Simulation summary

| Crystal | Symmetry | System | Theory | Work function Φ [eV] |
|---|---|---|---|---|
| Tl2CN2 | I4/mmm | (001) surface | r2SCAN+rVV10 | 3.23 |
| La3Bi2Se | No. 164 | (10-12) surface | r2SCAN+rVV10 | 3.17 |
| monoclinic Cu6Sn5 | - | (010) surface | RPBE | 4.13 |
| NiCuBe2 | No. 225 | (110) surface, spin-restricted | r2SCAN meta-GGA | 5.11 |
| La3IrC4 | No. 12 | (001) surface | r2SCAN+rVV10 | 2.39 |
| ScGa3Al2 | P-3m1 | (01-12) surface | r2SCAN meta-GGA | 4.02 |
| Mo4CrGe3 | No. 140 | (101) surface | r2SCAN meta-GGA | 4.43 |
| ThAl2 | No. 141 | (112) surface | r2SCAN meta-GGA | 4.05 |
| Mo2GeC | No. 194 | (10-10) surface | r2SCAN meta-GGA | 4.41 |
| LuPa3N4 | No. 129 | (111) surface | r2SCAN meta-GGA | 2.34 |
| ScTi2N2 | No. 166 | (01-18) surface | r2SCAN meta-GGA | 2.92 |
| NdNiGe3 | No. 107 | (100) surface, spin-restricted | r2SCAN meta-GGA | 3.97 |
| Ac5Ge3 | No. 193 | (0001) surface | r2SCAN+rVV10 | 2.29 |
| Tl2Hf7N6 | R-3m | (0001) surface | r2SCAN meta-GGA | 4.18 |
| SmFe2Si2 | I4/mmm | (105) surface, no spin | r2SCAN meta-GGA | 3.53 |
| Lu6Fe4Pd5 | No. 65 | (100) surface | r2SCAN meta-GGA | 3.84 |